{"formula": "bond scission of adsorbed SiH2Cl2 that gives SiHCl2* and H* on tungsten (110)", "xc": "RPBE//rev-vdW-DF2", "remark": "not checked against measurements", "reaction energy (each species adsorbed separately) [eV]": -0.24}
{"formula": "bare ruthenium(0001)", "case": "HfI4 adsorbed on a full inhibitor layer of acetylacetone (enol) (bound by Hacac → C5H7O2* + ½ H2; 2.5 per nm²), in-plane cell area 1.57 nm², pressure of the gas 10 Pa", "xc": "transition-state theory on rev-vdW-DF2//r2SCAN+rVV10", "remark": "not checked against measurements; with estimated vibrations", "log10 of the equilibrium fractional coverage by the intact molecule, ignoring reactions (250 °C)": -8.6}
{"formula": "monoclinic HfO2", "sg": "P21/c", "case": "S on O's site, charge -1, spin 1/2, on the O site with 3 Hf at a mean 2.08 Å, about C1 symmetry, nucleus: Hf with 7 O at 2.05 to 2.24 Å, 3.31 Å from the atom with the most spin", "xc": "HSE06", "net spin on the atom (in its Voronoi cell) [electrons]": 0.035, "net s spin on the atom (in its PAW sphere) [electrons]": 0.001, "net d spin on the atom (in its PAW sphere) [electrons]": 0.034}
{"formula": "methylated amorphous SiO2 (a model of SiOCH), with 2.8 Si-CH3 and 1.4 OH per nm²", "case": "reaction [CO2]H* + RuO4 → [CO2]ORuO2(OH)* at a full inhibitor layer of HCOOH (bound by HCOOH + OH* → CHO2* + H2O; 1.4 per nm²), 1.45 nm² cell", "xc": "r2SCAN+rVV10", "remark": "not checked against measurements; one patch of a glass that a learned potential made; the slab may have a lower form", "transition-state energy (relative to the separated reactants) [eV]": 0.34, "activation barrier (from the adsorbed state) [eV]": 0.90, "reaction energy (from the separated reactants to the adsorbed products) [eV]": -1.98}
{"formula": "4H-SiC", "sg": "P63mc", "case": "Zn on C's site, 4H polytype, hexagonal (h) C site, charge +1, 3 unpaired electrons, no free-carrier scattering, averaged over directions", "xc": "PBEsol (partly with r2SCAN force constants) + T-matrix and Boltzmann transport", "remark": "the same calculation in r2SCAN missed its lab check on dopants that give free carriers; the defect's scattering is probably a little low; leaves out scattering by the defect's spin or reorientation; from a small supercell, whose images affect the defect strongly", "threshold defect concentration (lowering the lattice thermal conductivity at 300 K by 10%) [cm⁻³]": 1.4e+18, "threshold defect concentration (lowering the lattice thermal conductivity at 300 K by 50%) [cm⁻³]": 4.3e+19}
{"formula": "amorphous mixed oxide of indium, gallium and zinc in the atomic proportions 3:1:2", "case": "O atom (bonded to 1 In, 1 Ga and 2 Zn at 2.01 to 2.29 Å), defect-free, melt-quenched sample 1", "xc": "r2SCAN with semicore states", "remark": "such values missed their lab check; a learned potential made the glass", "quadrupole coupling C_Q of ¹⁷O [MHz]": 2.04}
{"formula": "Σ21 (541)[-111] symmetric tilt grain boundary in CsCl-type NiAl", "xc": "RPBE", "remark": "not checked against measurements", "grain boundary energy [J/m²]": 1.022}
{"formula": "clean (100)-oriented TiN surface", "case": "reaction MoCl5 → MoCl5* (between the inhibitors) at a full inhibitor layer of methanethiol (bound by MeSH → CH3S* + ½ H2; 6.2 per nm²), less one molecule per cell,, 1.78 nm² surface unit cell", "xc": "rev-vdW-DF2//r2SCAN+rVV10", "remark": "not checked against measurements; its electronic state is in doubt; the adsorbed precursor is ionized, so this holds only at about one per cell; the top may be a constrained point on the way into the layer", "activation barrier (from the adsorbed state) [eV]": 0.15}
{"formula": "gas-phase reaction SiH2(NHMe2) → SiH2 + HNMe2", "xc": "PBE0-D3(BJ)", "remark": "not checked against measurements", "bond dissociation enthalpy at 298 K [kJ/mol]": 152.0, "reaction entropy at 298 K and 1 bar [J/(mol K)]": 157}
{"formula": "AlEt3 adsorbed on Si(111), with one CH3 on each top Si atom", "case": "coverage 0.87 per nm², intact", "xc": "HSE06-D3//r2SCAN+rVV10", "remark": "not checked against measurements; counts from the monomer, though the vapour can be largely dimers", "adsorption energy (negative if bound) [eV]": -0.62}
{"formula": "amorphous InGaZnO4", "case": "O atom (bonded to 1 In, 1 Ga and 2 Zn at 1.86 to 2.19 Å), defect-free, quenched sample 2", "xc": "r²SCAN", "remark": "such values missed their lab check; a learned potential made the glass", "quadrupole coupling C_Q of ¹⁷O [MHz]": 4.81, "field-gradient asymmetry η": 0.67}
{"formula": "bond scission of adsorbed CH2NC that gives CHNC* and H* on rhodium (111)", "xc": "rev-vdW-DF2", "C-H distance in the transition state (breaking bond) [Å]": 1.54, "magnitude of the transition state's imaginary frequency (rigid slab) [cm-1]": 790, "net Bader charge on the adsorbate in the transition state [e]": -0.48, "zero-point correction to the forward barrier [eV]": -0.15}
{"formula": "Al2O3", "case": "recoiling O atom, corundum structure, PKA coordinated by 4 Al, 190-atom supercell, T = 0 K, recoil direction about 3° from [-1010] and 48° from the direction to a bonded neighbor, impact parameter 0.1 Å with the O atom 2.5 Å ahead", "xc": "r2SCAN molecular dynamics", "remark": "this method missed its lab check in oxides; the damage healed quickly in one run near room temperature; from the kinematics of one head-on collision with a free atom", "minimum H ion energy to give the threshold recoil (for any lasting damage) [eV]": 96.8, "minimum He ion energy to give the threshold recoil (for any lasting damage) [eV]": 33.7, "minimum B ion energy to give the threshold recoil (for any lasting damage) [eV]": 22.4, "minimum F ion energy to give the threshold recoil (for any lasting damage) [eV]": 21.8, "minimum Ar ion energy to give the threshold recoil (for any lasting damage) [eV]": 26.4, "minimum As ion energy to give the threshold recoil (for any lasting damage) [eV]": 37.2}
{"formula": "interstitial oxygen in amorphous indium gallium zinc oxide (In:Ga:Zn = 2:3:1)", "case": "at a site where it rests at charge 0 as a peroxide ion, with O bonded to Ga at 1.94 Å, In at 2.25 Å, Ga at 2.29 Å, and O bonded to In at 2.21 Å, In at 2.35 Å, Fermi level at the conduction band minimum, against ½O2", "xc": "HISS", "remark": "a learned potential made the glass; not checked against measurements, and a related check on crystals missed; a single hole may be bound too weakly; one site in one model; a lower form of another sort isn't counted", "formation energy (charge -1) [eV]": 0.34}
{"formula": "fcc Cu(100) under a thin melt-quenched SiO2 layer deposited with about 4 extra O atoms per nm²", "case": "42 atoms/nm² layer, averaged over 2 samples, 102 Å² surface cell", "xc": "PBEsol + Boltzmann transport", "remark": "the same calculation in r2SCAN missed its lab check; a learned potential made the layer", "diffuseness 1 - p of electron scattering (share of drift momentum lost, 0 if specular)": 0.469, "added resistivity times thickness per surface of a thick film [μΩ cm nm]": 5.38}
{"formula": "beta-Ga2O3", "sg": "C2/m", "case": "As migration by the interstitial mechanism, path: the lowest for long-range travel along one line, charge +3", "xc": "r²SCAN", "remark": "a rival form or path lies close; not checked against measurements", "migration barrier at a hydrostatic volume change of -1.5% [eV]": 0.695, "migration barrier at a hydrostatic volume change of +1.5% [eV]": 0.925, "migration barrier at -2% biaxial strain in the (001) plane [eV]": 0.067, "migration barrier at +2% biaxial strain in the (001) plane [eV]": 1.448, "migration barrier at -1% strain under uniaxial stress along [100] [eV]": 0.701, "migration barrier at +1% strain under uniaxial stress along [100] [eV]": 0.920}
{"formula": "single Cu adatom on Cu(100) with a 3:1 Cu:Zn mixed surface layer", "xc": "r2SCAN+rVV10", "remark": "the added element's arrangement is assumed", "distance to the nearest Cu atom (at its lowest site) [Å]": 2.38, "height above the clean surface's outermost atom (at its lowest site) [Å]": 1.54, "Bader charge (at its lowest site) [e]": -0.06, "magnitude of its Hirshfeld spin moment (at its lowest site) [μB]": 0.00}
{"formula": "NH2 adsorbed on the clean InP(110) surface", "case": "molecular adsorption, coverage 0.68 nm⁻²", "xc": "r2SCAN+rVV10", "shortest bond from adsorbate N to surface P [Å]": 1.73, "largest change in N-H bond length on adsorption [Å]": -0.013}
{"formula": "gas-phase EI fragmentation pathway WF5 + e⁻ → WF4 + F⁺ + 2e⁻", "xc": "PBE0-D3(BJ)//ωB97X-D3(BJ)", "remark": "not checked against measurements", "thermochemical threshold energy at 0 K [eV]": 22.13}
{"formula": "gas-phase reaction InMe2Cl → InMe2 + Cl", "xc": "a collision-limit estimate on CCSD(T)//PBE0-D3(BJ)", "remark": "not checked against measurements", "log10 of an upper bound on the high-pressure rate constant in s⁻¹ (200 °C)": -29.1, "log10 of an upper bound on the high-pressure rate constant in s⁻¹ (300 °C)": -21.0, "log10 of an upper bound on the high-pressure rate constant in s⁻¹ (400 °C)": -15.4}
{"formula": "gas-phase dissociative electron attachment e⁻ + Hf(iPr)Cl3 → HfCl3 + iPr⁻", "xc": "B2GP-PLYP-D3(BJ)//ωB97X-D3(BJ)", "remark": "not checked against measurements", "thermochemical threshold energy at 0 K [eV]": 3.42}
{"formula": "gas-phase reaction SnMe3(NiPr2) → SnMe3 + NiPr2", "xc": "a collision-limit estimate on ωB97M(2)//PBE0-D3(BJ)", "remark": "not checked against measurements", "log10 of an upper bound on the high-pressure rate constant in s⁻¹ (200 °C)": -9.7, "log10 of an upper bound on the high-pressure rate constant in s⁻¹ (300 °C)": -4.6, "log10 of an upper bound on the high-pressure rate constant in s⁻¹ (400 °C)": -1.0}
{"formula": "gaseous Si(OH)3(OMe)", "case": "name: trihydroxy(methoxy)silane", "xc": "binary-encounter-Bethe (BEB) theory on Hartree-Fock orbitals with an ωB97M-V threshold", "remark": "not checked against measurements", "peak total electron-impact ionization cross section [Å²]": 11.5, "electron energy at the peak of the ionization cross section [eV]": 92}
{"formula": "CoCp2 adsorbed on bare monoclinic ZrO2(-111)", "case": "molecular adsorption, coverage 0.75 nm⁻²", "xc": "r2SCAN+rVV10", "net Bader charge on the adsorbate [e]": 0.07, "vacuum level shift on adsorption [eV]": -0.68, "magnitude of the adsorbate's Hirshfeld spin moment [μB]": 0.95}